Computed values

At the DFT-r2SCAN level, ordered Si0.5Ge0.125Sn0.375 (space group #3) (+2.4% uniaxial deformation along [001], cell otherwise fixed) shows an average nearest-neighbor distance ⟨dNN⟩ of 2.509 Å, a shortest Sn–neighbor distance in the first coordination shell of 2.601 Å and a maximum first-shell bond length around tin of 2.747 Å.